Calculated properties

zircon-type hafnium silicate, (Y_Hf–F_O) defect complex, charge +1, spin 1/2, about Cs symmetry, nucleus: O with 1 Si at 1.69 Å, 1 Hf at 2.27 Å and 1 Y at 2.45 Å, with the most spin
functional: HSE06 hybrid DFT
¹⁷O A-tensor eigenvalue of smallest magnitude: 63.2 MHz
¹⁷O principal hyperfine coupling constant (middle by magnitude): 63.8 MHz
oxygen-17 hyperfine interaction tensor eigenvalue farthest from zero: -262 MHz
core spin-polarisation contribution to A_iso(¹⁷O): 91.3 MHz